First-principles data

Formula & Space group & System & Method & Mean transverse normal strain [%] \\
\hline
CrMn3Ge4 & R3 & -2.4% uniaxial strain along [0001] & PBE & 0.807 \\
Ag3Cu3N2 & P-4m2 & +1.5% uniaxial strain along [110] & PBE & -0.618 \\